Calculated properties

Q: What does rVV10 give for C16H8N2 (P-1) (at 3 GPa)?
A: The calculated band-gap energy is 1.11 eV.

Task: estimate the hybrid DFT (HSE06) result for hexagonal ZnNi5 (P6/mmm, no. 191).
Answer: calculated band-gap energy 0.00 eV